Calculations on CrMoO6 (space group No. 123) with r2SCAN yield a D(E) averaged from about 0.2 eV below to about 0.2 eV above E_F of 0.628 states/eV per atom and a max. atomic spin moment m_s of 0.549 μB. Calculations on Ge2NiRu (space group No. 26) (biaxially strained by -1.2% in the (001) plane) with PBEsol yield a D(E) averaged from about 0.2 eV below to about 0.2 eV above E_F of 0.306 states/eV per atom, a strain energy of 3.508 meV per atom and a mean in-plane stress σ_∥ (positive = tensile) of -3.196 GPa. With r2SCAN, we obtain for CrFeCo2N4 (space group Cm) (-1% biaxial strain in the (001) plane) a D(E) averaged from about 0.2 eV below to about 0.2 eV above E_F of 0.690 states/eV per atom, a strain energy of 1.789 meV per atom and a mean in-plane stress σ_∥ (positive = tensile) of -2.708 GPa. Calculations on CSi3 (space group No. 115) with LDA yield a D(E) averaged from about 0.2 eV below to about 0.2 eV above E_F of 0.145 states/eV per atom.